Calculated properties

* H_i near the SiO₂/Si₀.₇₅Ge₀.₂₅(110) interface, Si₀.₇₅Ge₀.₂₅ strained to Si, 8.5 Å into the Si0.75Ge0.25 from interface 2, bonded to 2 Si at charge +1, bonded to 1 Si at charge -1: HSE06 hybrid DFT (remark: one site in one model) net spin moment of the cell at charge -1 0.00 Bohr magnetons, shortest bond length of the H atom, to Si, charge state -1 1.649 Å, IAO charge of the H atom, charge state -1 -0.23 e
* a Ge dangling bond (backed by two Ge and one O) with added H near the interface of SiO2 on Ge(001), 0.6 Å into the Ge from interface 1: HSE06 hybrid DFT (remark: one site in one model) net spin moment of the cell at charge 0 0.00 Bohr magnetons
* interstitial N inside the layer in free-standing monolayer 2H-WS2: HSE06 hybrid DFT (remark: the same atoms are lower as another defect; such sites, shapes and spins missed their lab check) spin magnetic moment per supercell, charge state +1 0.0 Bohr magnetons, shortest N–W bond length, charge state +1 1.98 Å, net Bader charge of N in the +1 charge state -0.99 e, spin magnetic moment per supercell, charge state 0 1 Bohr magnetons, shortest N–W bond length, charge state 0 1.96 Å, net Bader charge of N in the 0 charge state -1.11 e
* V_O with added S near the a-SiO₂/a-InGaZnO₄ interface, 1.2 Å into the amorphous InGaZnO4 from interface 2: HSE06 hybrid DFT (remark: one site in one model) net spin moment of the cell at charge 0 0.00 Bohr magnetons, shortest bond length of the S atom, to In, charge state 0 2.472 Å, IAO charge of the S atom, charge state 0 -0.45 e
* an O vacancy near the interface of Al2O3 on GaN(0001), 3.2 Å into the amorphous Al2O3 from interface 2, the N face, (000-1), of GaN against Al2O3, at a site bonded to 3 Al: HSE06 hybrid DFT (remark: one site in one model) net spin moment of the cell at charge +2 0.00 Bohr magnetons, nearest Al–Al spacing across the vacancy for q = +2 4.22 Å
* an N vacancy near the interface of pseudomorphic Al0.25Ga0.75N on GaN(0001), 1.6 Å into the GaN from interface 1, the Ga face, (0001), of GaN against Al0.25Ga0.75N, at a site bonded to 4 Ga: HSE06 hybrid DFT (remark: one site in one model) net spin moment of the cell at charge +1 0.00 Bohr magnetons, nearest Ga–Ga spacing across the vacancy for q = +1 3.20 Å
* an O vacancy with added 2 H near the interface of monoclinic HfO2(001) on amorphous SiO2, 1.5 Å into the monoclinic HfO2 from interface 1: HSE06 hybrid DFT (remark: one site in one model) net spin moment of the cell at charge -1 1 Bohr magnetons, largest Hirshfeld atomic magnetic moment, on Hf, in charge state -1 0.51 Bohr magnetons
* substitutional defect F_Se in an unsupported 1T-PtSe₂ sheet one monolayer thick: HSE06 hybrid DFT (remark: such sites, shapes and spins missed their lab check) spin magnetic moment per supercell, charge state +1 0.0 Bohr magnetons, shortest F–Pt bond length, charge state +1 2.30 Å, net Bader charge of F in the +1 charge state -0.68 e, spin magnetic moment per supercell, charge state 0 1 Bohr magnetons, shortest F–Pt bond length, charge state 0 2.19 Å, net Bader charge of F in the 0 charge state -0.68 e
* Re on W's site in free-standing monolayer WSe2 (2H) under 2% biaxial tension: HSE06 hybrid DFT (remark: such sites, shapes and spins missed their lab check) spin magnetic moment per supercell, charge state -1 0.0 Bohr magnetons, shortest Re–Se bond length, charge state -1 2.45 Å, net Bader charge of Re in the -1 charge state 0.66 e
* Bi adatom on free-standing 1T-phase PtSe₂ monolayer with a single Pt monovacancy, at the transition state for passing through: r2SCAN+rVV10 M_tot 1 Bohr magnetons
* substitutional Al at the In site with added H near the interface between amorphous Al₂O₃ and bixbyite In₂O₃(001), 1.1 Å into the bixbyite In2O3 from interface 1: HSE06 hybrid DFT (remark: one site in one model) net spin moment of the cell at charge +1 0.00 Bohr magnetons
* H_i near the Si₃N₄/GaN interface, both polar faces of GaN, 2.5 Å into the amorphous Si3N4 from interface 2, the N face, (000-1), of GaN against Si3N4, bonded to 1 N at charge +1, bonded to 1 Si at charge -1: HSE06 hybrid DFT (remark: one site in one model) net spin moment of the cell at charge +1 0.00 Bohr magnetons, shortest bond length of the H atom, to N, charge state +1 1.012 Å, IAO charge of the H atom, charge state +1 0.31 e